Simulation summary

Formula & System & Method & Remark & Result \\
\hline
V_O plus 2 N replacing 2 neighboring O, near the a-Al$_2$O$_3$/a-InGaZnO$_4$ heterointerface & distance from interface 2 into the amorphous Al$_2$O$_3$: 0.4 Å & HSE & one site in one model; a nearby site is lower; a lower state of another sort isn't counted; includes a wider rearrangement of the stack; an unsure charge correction; this method missed its lab check & (+4/+3) charge transition level above the a-InGaZnO$_4$ VBM 1.91 eV \\
interstitial H near the interface of a-SiO$_2$ on a-InGaZnO$_4$ (interface model 2) & amorphous InGaZnO$_4$ layer, 3.5 Å away from interface 2, bonded to 1 oxygen when the charge is +1, and to 1 gallium and 1 indium when it is -1 & r²SCAN & one site in one model; a metastable level in HSE06; the glass itself may hold the carrier; not converged with the cell's size; a charge may be bound only by the small cell; the same calculation in HSE06 missed its lab check & (0/-1) charge transition level above the a-InGaZnO$_4$ VBM 0.33 eV \\